Simulation summary

At the DFT (r2SCAN) level, CaNiPt2 (R-3m) shows a θCW of -15 K.
At the DFT (r2SCAN) level, Hf3Zr3CrBi2 (P-62m) shows a θCW of 324 K.
At the DFT (r2SCAN) level, YTi2Ge2 (#139) shows a θCW of 241 K.
According to r2SCAN+U, EuCu4Al8 (#139) has a θCW of -37 K.
At the DFT (r2SCAN) level, V2Ru5AlB2 (P4/mbm) shows a θCW of 82 K and a max. magnon speed of 17 km/s.
At the DFT (r2SCAN) level, ScZrTi2P2 (#107) shows a θCW of -14 K.
According to DFT (r2SCAN), CaFeO2Cl (#12) has a θCW of -607 K.
According to DFT (r2SCAN), RaSrMn2O6 (#194) has a θCW of -321 K.